Q: What does DFT-r2SCAN give for C on Si's site next to Mg on Si's site in β-Si3N4 (P63/m) (charge 0, C1 symmetry, local vibrational mode: the 4th highest of 4 found about its light atoms, mostly of atoms other than the defect's C, in a phonon gap) (remark: further local modes may be missing; may lie within the host's longitudinal optical band)?
A: The modal KE fraction (nearby N, higher value of 2) is 0.23, the mode kinetic energy fraction on N at 1.32 Å from the defect's C is 0.18, the fraction of the mode's kinetic energy on a nearby N atom (smaller contribution of 2 such atoms) is 0.15, the mode kinetic energy fraction on N at 1.40 Å from the defect's C is 0.10, the fraction of the mode's kinetic energy on a nearby Si atom is 0.08 and the mode kinetic energy fraction on the defect C is 0.03.

Q: What does transition-state theory on optB88-vdW//r2SCAN+rVV10 give for HfCl4 adsorbed on a full inhibitor layer of butanethiol (bound by BuSH + OH* → C4H9S* + H2O; 3.3 per nm²), less one molecule per cell, on amorphous HfO2 with 6.7 OH/nm² (1.19 nm² periodic slab, gas held at 10 Pa) (remark: not checked against measurements; one patch of a glass that a learned potential made; with estimated vibrations)?
A: The log10(θ) at adsorption-desorption equilibrium for the intact molecule, 250 °C, reactions ignored is 0.0.

Q: What does DD-PBE0 give for N on O's site in amorphous In-Ga-Zn oxide (In:Ga:Zn = 2:1:2) (at an O site originally bonded to Zn at 1.88 Å, Ga at 2.07 Å, In at 2.16 Å, In at 2.34 Å, Fermi level at the conduction band minimum, against ½N2 and ½O2) (remark: a learned potential made the glass; not checked against measurements, and a related check on crystals missed; a single hole may be bound too weakly; one site in one model)?
A: The formation energy in charge state 0 is 4.73 eV.

Task: estimate the optB88-vdW//rev-vdW-DF2 result for the surface reaction SiCl3CH3_ads → CH3_ads + SiCl3_ads on C54 TiSi2(111), Si termination (remark: the same calculation in rev-vdW-DF2 missed its lab check).
Answer: barrier height from the adsorbed reactant to the transition state 2.26 eV and apparent activation barrier, referenced to the gas-phase reactant 1.75 eV

Task: estimate the optB86b-vdW on r2SCAN geometries result for Sn dissolved in Ti5Si3 (P6_3/mcm) (Δμi ≤ 0 and vacancy E_f ≥ 0 as the only bounds on the rich limits, no limits from other compounds) (remark: the same calculation in r2SCAN missed its lab check; this route is in doubt).
Answer: equilibrium Ea for Ti-vacancy-assisted diffusion from the ground-state site, Ti-rich 7.66 eV and Si-rich equilibrium activation enthalpy of diffusion via V_Ti, with its most stable site as the zero of energy 3.76 eV

Q: What does DFT-r2SCAN give for Co at the Σ9 (221)[1-10] symmetric tilt grain boundary in fcc Cu (one solute atom per 0.77 nm²) (remark: only its sign was checked against measurements)?
A: The change in Griffith work of interfacial separation per solute atom (Rice-Wang, negative if embrittling), solute at the energetically preferred site on either fracture surface is 0.00 eV and the segregation-induced change in ideal work of fracture per unit area, solute at its most stable site on either fracture surface is 0.00 J/m2.

Q: What does r2SCAN on HSE06 geometries give for a missing Si atom in 3C-SiC (3C polytype, charge +1, spin 1/2, about C2v symmetry, nucleus: C with 3 Si at 1.84 to 1.85 Å, with the most spin, mean of 2 alike) (remark: a lower, rearranged state exists; the state is in doubt; may be spin-contaminated)?
A: The Voronoi spin population of the atom is 0.680 electrons.

Q: What does r2SCAN+rVV10 give for a t-Hf0.5Zr0.5O2 (101) slab in vacuum (P42/nmc, 3 cation layers) (indexing cell: 3.6 × 3.6 × 5.2 Å, cation order: alternating Hf/Zr planes, H2O coverage: 4 per 45 Å² cell on each face) (remark: not checked against measurements; it may have no barrier to the lower form; sensitive to the arrangement of H; only metastable)?
A: The mean nearest-neighbor cation–anion distance in cation layer 1 from the face with higher E_vac is 2.121 angstrom, the mean nearest-neighbor cation–anion distance in cation layer 2 from the face with higher E_vac is 2.140 angstrom and the mean nearest-neighbor cation–anion distance in cation layer 3 from the face with higher E_vac is 2.119 angstrom.

Q: What does ωB97M-V//ωB97X-D3(BJ) give for the reaction ZrHF3⁺(g) → ZrHF2⁺(g) + F(g) (remark: not checked against measurements)?
A: The reaction energy for dissociation at 0 K is 3.72 eV.

Task: estimate the PBE0-D3(BJ)//ωB97X-D3(BJ) result for the gas-phase dissociative ionization e⁻ + MoCl3(OtBu) → MoCl3⁺ + OtBu + 2 e⁻ (remark: not checked against measurements).
Answer: thermochemical reaction threshold ΔE(0 K) 12.38 eV

Q: What does B2GP-PLYP-D3(BJ)//ωB97X-D3(BJ) give for gaseous RuBr(CO)4 (name: bromotetracarbonylruthenium) (remark: not checked against measurements)?
A: The vertical IE is 7.90 eV, the IP_ad is 7.62 eV, the vertical first electron affinity is 2.49 eV, the EA (adiabatic) is 3.07 eV and the E(neutral) − E(anion) at the anion's equilibrium geometry is 4.06 eV.

Task: estimate the DD-r2SCAN + one-dimensional multiphonon theory with HSE06 coupling result for a defect pair of H at an interstitial site and an O self-interstitial in ZnGaInO4 (P2/m) (ordered cations, spin moment of 1 μB in the +2 charge state and 0 μB in the +1 charge state, with the +1 state in a metastable geometry) (remark: the pair isn't bound at some charges; one vibration describes it poorly; other routes probably dominate; such values missed their lab check badly, and real capture can be far faster).
Answer: σn(T = 300 K) for direct multiphonon capture of an electron at a defect of charge +2 3.6e-23 cm²